Computed values

* oxygen at an interstitial site near the junction of orthorhombic-phase Hf$_{0.5}$Zr$_{0.5}$O$_{2}$(100) and amorphous Al$_{2}$O$_{3}$, 4.7 Å into the orthorhombic Hf0.5Zr0.5O2 from interface 2, bonded to 1 Hf + 2 Zr at charge 0, bonded to 2 Hf + 2 Zr at charge -2: HISS (remark: one site in one model; a metastable level in HSE06; the defect moves or rebonds away from this site; its depth differs with its charge; the same calculation in HSE06 missed its lab check) (0/-1) charge transition level above the VBM of orthorhombic Hf$_{0.5}$Zr$_{0.5}$O$_{2}$ 3.49 eV, (-1/-2) charge transition level above the VBM of orthorhombic Hf$_{0.5}$Zr$_{0.5}$O$_{2}$ 2.27 eV